Computed values

According to PBEsol, a neutral Sc vacancy in YSc2RhAl3Si2 (Amm2) (36-atom cell, from the pure elements) has a defect formation energy of 3.40 eV.
At the optPBE-vdW level, the neutral Fr vacancy in NbK2FrO4 (I-42m, No. 121) (32-atom supercell, referenced to the pure elements) (remark: doubtful: it includes the strain energy of another functional's geometry) shows a defect formation energy of 4.17 eV.
According to PBEsol, the neutral Rb vacancy (6-fold site) in CaRb4Br6 (R-3c, No. 167) (44-atom supercell, referenced to the pure elements) has a defect formation energy of 4.59 eV.
At the PET-MAD-S 1.6 (machine-learned potential) level, a neutral Ge-on-Sb antisite in Au2GeSb (R-3m, No. 166) (28-atom supercell, referenced to the pure elements) shows a defect formation energy of 0.32 eV.
According to PBEsol, a neutral Cd-on-Pb antisite in Pb3CdZr5 (P6_3/mcm, No. 193) (36-atom supercell, referenced to the pure elements) has a defect formation energy of 0.93 eV.
At the PBEsol level, a neutral N interstitial in Zr4C3P (R-3m, No. 166) (32-atom supercell, referenced to the pure elements) shows a defect formation energy of 1.68 eV.
According to PBEsol, a neutral Mg vacancy in MgRh3B (Amm2) (30-atom cell, from the pure elements) has a defect formation energy of 2.40 eV.
According to HSE06, a neutral Ca-on-Au antisite in Au2CaGe2 (I4/mmm, No. 139) (25-atom supercell, referenced to the pure elements) (remark: doubtful: it includes the strain energy of another functional's geometry) has a defect formation energy of -0.08 eV.
According to HSE06, the neutral Ir vacancy (next to 2 Ir, 8 Nb and 2 Rh) in RhIr3Nb4 (Pmmm, No. 47) (32-atom supercell, referenced to the pure elements) (remark: doubtful: it includes the strain energy of another functional's geometry) has a defect formation energy of 3.72 eV.
According to AM05, the neutral Al vacancy in AlRhRuSi (F-43m, No. 216) (32-atom supercell, referenced to the pure elements) (remark: doubtful: it includes the strain energy of another functional's geometry) has a defect formation energy of 1.11 eV.
According to PET-OMat-S (machine-learned potential), the neutral Ta vacancy (site 2 of 2) in Pt2Ta2ZrSe10 (P3m1, No. 156) (45-atom supercell, referenced to the pure elements) (remark: doubtful: it includes the strain energy of another functional's geometry) has a defect formation energy of 2.72 eV.
According to r2SCAN, a neutral Sn vacancy (13-fold site) in Yb2Au3Sn2 (C2/m) (42-atom cell, from the pure elements) has a defect formation energy of 1.14 eV.
According to BEEF-vdW, a neutral Sn-on-Ir antisite in Sc3Ir2NiSn3 (P31m) (27-atom cell, from the pure elements) (remark: doubtful: it includes the strain energy of another functional's geometry) has a defect formation energy of 2.23 eV.
According to r2SCAN, the neutral La self-interstitial in TlLa2NaTe4 (P2/m, No. 10) (32-atom supercell, referenced to the pure elements) has a defect formation energy of 0.36 eV.
According to MACE-MPA-0 (machine-learned potential), the neutral Ti vacancy in CuWTi2 (P4/mmm, No. 123) (32-atom supercell, referenced to the pure elements) has a defect formation energy of 3.01 eV.
According to r2SCAN, the neutral Ag vacancy (next to 9 Ag and 3 Al) in AlAg3 (C2/c, No. 15) (32-atom simulation cell, Ag-rich chemical potentials) has a defect formation energy of 0.66 eV.